Simulation summary

F on O's site next to Sc on Hf's site in HfO2 in Pca21 (charge -1, spin 1/2, on the O site with 3 Hf at a mean 2.10 Å, about C1 symmetry, nucleus: Hf with 6 O at 2.06 to 2.34 Å and 1 F at 2.32 Å, with the most spin) was studied in r2SCAN on HSE06 geometries (remark: this charge is never the stable one; the electron may be partly the host's own), where its net spin on the atom (in its Voronoi cell) equals 0.229 electrons.